DFT results

Calculations on CsZn2(BO3)Cl2 (R32, rhombohedral) with r2SCAN+rVV10 yield a bulk elastic modulus of 38 GPa.

Calculations on NaNi4O4F (I4/mmm) with r2SCAN+rVV10 yield a density of 6.05 g/cm3, an energy above the lowest-energy combination of other phases of 81 meV/atom and a cohesive energy (E_coh) of 4.79 eV atom⁻¹.

With DFT (r2SCAN), we obtain for kyawthuite (BiSbO4) (C2/c) an electronic dielectric permittivity εel (r2SCAN meta-GGA) of 4.89.

Calculations on NaCuMoO4(OH) (Pnma) with DFT (r2SCAN) yield a largest local moment of 0.68 Bohr magnetons, a saturation magnetisation μ_0M_s of 0.00 T and a FM stabilisation energy against the most favourable competing order of -4 meV per magnetic atom.

Calculations on LaScOSe2 (P2_1/m, monoclinic) with hybrid DFT (HSE06) yield a theoretical smallest direct gap of 2.29 eV.

With DFT (r2SCAN), we obtain for Na3Li2Ni3N3 (P-62m) a magnetic moment of 0.00 Bohr magnetons per atom.

With DFT (PBE), we obtain for TaBi (P-3m1, trigonal) a formation enthalpy of 0.16 eV atom⁻¹.

With r2SCAN+rVV10, we obtain for TlPt2O3 (R-3m, rhombohedral) an atomic volume of 16.3 A^3/atom.

Calculations on Ba3LaAs3 (R3c) with DD-r2SCANH with spin-orbit coupling yield a theoretical E_gap of 1.50 eV.

With r2SCAN+rVV10, we obtain for NbTe2 (P2/m, monoclinic) a theoretical E_gap of 0.00 eV. Experimentally, NbTe2 (phase not stated) has a band gap of 0 eV (metallic, no gap).

With DFT (r2SCAN), we obtain for CaTmNiGe3 (P6/mmm, hexagonal) (without spin polarization) a formation enthalpy of -0.70 eV atom⁻¹.

Calculations on UCuSb2 (P2_1/m, monoclinic) with DFT (r2SCAN) yield a formation enthalpy of -0.46 eV atom⁻¹.

With DFT (PBE), we obtain for CaBe2Si2 (I4/mmm) a formation enthalpy of -0.23 eV atom⁻¹.

With r2SCAN+rVV10, we obtain for Cs2Hg3S4 (C2/c, monoclinic) (without spin polarization) a formation enthalpy of -0.70 eV atom⁻¹.

Calculations on Na2ZnSe2 (Ibam, orthorhombic) with DFT (PBEsol) yield a density of 3.83 g/cm3.

With DFT (r2SCAN), we obtain for KLiTl2O4 (I-42m, tetragonal) a magnetic moment of 0.00 Bohr magnetons per atom.